stack of α-In2Se3-type Ga2Se3 (fourfold side up), α-In2Se3-type Ga2Se3 (fourfold side down) and α-In2Se3-type Ga2Se3 (fourfold side down) (bottom to top) in AcBbA BcCaB CaAbC stacking, stacking notation starts at the bottom, capitals mark anions
functional: LDA
remark: not checked against measurements
lattice constant (fixed at the monolayer value): 3.736 Å

a 4-layer stack of MoS2 in AbA BcB CbC AcA stacking, sites lettered from the bottom, anions in capitals
functional: LDA
remark: not checked against measurements
lattice constant (fixed at the monolayer value): 3.120 Å
Δφ (electrostatic potential in vacuum, above minus below): 0.0 mV
out-of-plane 2D polarization (positive upward): 0.000 pC/m

5-layer WS2 slab with the stacking sequence AbA-BaB-AbA-BaB-AbA, stacking notation starts at the bottom, capitals mark anions
functional: LDA
remark: not checked against measurements
lattice constant (fixed at the monolayer value): 3.131 Å
Δφ (electrostatic potential in vacuum, above minus below): 0.0 mV
out-of-plane 2D polarization (positive upward): 0.000 pC/m

parallel bilayer of MoSe2 on WSe2 sliding from AbA BcB to AbA CaC stacking, stacking listed bottom to top, anions in uppercase, layers strained to a common in-plane lattice constant
functional: optB86b-vdW
remark: not checked against measurements
lattice constant: 3.294 Å
change in the electrostatic potential step (top vacuum minus bottom vacuum): 102.2 mV
2D ferroelectric polarization (half the magnitude of the out-of-plane dipole change per area on switching): 0.452 pC/m

single-layer In2Se3 (α-In2Se3 prototype), biaxial strain of -1%, optimized from a polar starting geometry, lower metal four-coordinate and upper metal six-coordinate
functional: r²SCAN
remark: not checked against measurements
lattice constant: 4.012 Å
thickness d (outermost atomic plane to outermost atomic plane): 6.79 Å
height of the middle anion above the metals' mean: 0.406 Å
out-of-plane 2D polarization (positive upward): -12.07 pC/m
vacuum-to-vacuum electrostatic potential step (top minus bottom): -1.363 V
mean in-plane 2D stress (positive if tensile): -1.08 N/m

5-layer stack of BN in Ab Bc Ca Ac Ca stacking, stacking notation starts at the bottom, capitals mark anions
functional: optB86b-vdW
remark: not checked against measurements
lattice constant (fixed at the monolayer value): 2.510 Å
interlayer E_bind (per interface): 25.44 meV Å⁻²
Δφ (electrostatic potential in vacuum, above minus below): 289.5 mV
out-of-plane 2D polarization (positive upward): 2.563 pC/m

a 6-layer stack of MoSe2 in AbA BcB CaC AbA BcB CaC stacking, sites lettered from the bottom, anions in capitals
functional: LDA
remark: not checked against measurements
lattice constant (fixed at the monolayer value): 3.244 Å
Δφ (electrostatic potential in vacuum, above minus below): -346.9 mV
out-of-plane 2D polarization (positive upward): -3.072 pC/m

parallel bilayer GaS (lower)/SnS2 (upper) under interlayer sliding (initial stacking AbbA BcA, final stacking AbbA CaB), stacking listed bottom to top, anions in uppercase, layers strained to a common in-plane lattice constant
functional: rev-vdW-DF2
remark: not checked against measurements
lattice constant: 3.635 Å
change in the electrostatic potential step (top vacuum minus bottom vacuum): 54.6 mV
2D ferroelectric polarization (half the magnitude of the out-of-plane dipole change per area on switching): 0.242 pC/m

a 5-layer stack of WSe2 in AbA CaC BcB CbC BcB stacking, sites lettered from the bottom, anions in capitals
functional: r2SCAN+rVV10
lattice constant (fixed at the monolayer value): 3.303 Å

bilayer of α-In2Se3-type In2S3 (fourfold side down) sliding from AbBcA BaAcB to AbBcA CbBaC stacking, stacking notation starts at the bottom, capitals mark anions
functional: rev-vdW-DF2
remark: not checked against measurements; a layer's own planes slip at some shifts, so it may keep its form only by symmetry
lattice constant (fixed at the monolayer value): 3.891 Å

anti-aligned bilayer PtSe2 under interlayer sliding (initial stacking AbC AcB, final stacking AbC BaC), ε_xx = ε_yy = +4%, atomic planes listed from the bottom, A/B/C for anions and a/b/c for cations
functional: optB86b-vdW
remark: not checked against measurements
lattice constant (fixed at the monolayer value under this strain): 3.858 Å
change in the electrostatic potential step (top vacuum minus bottom vacuum): -157.4 mV
2D ferroelectric polarization (half the magnitude of the out-of-plane dipole change per area on switching): 0.697 pC/m
2D elastic stiffness c11 (single layer): 63.9 N/m
2D elastic stiffness c12 (single layer): 11.0 N/m

4-layer stack of H-MoTe2 in AbA BcB CaC AcA stacking, stacking notation starts at the bottom, capitals mark anions
functional: rev-vdW-DF2
remark: not checked against measurements
lattice constant (fixed at the monolayer value): 3.523 Å
interlayer E_bind (per interface): 23.22 meV Å⁻²
Δφ (electrostatic potential in vacuum, above minus below): -117.5 mV
out-of-plane 2D polarization (positive upward): -1.040 pC/m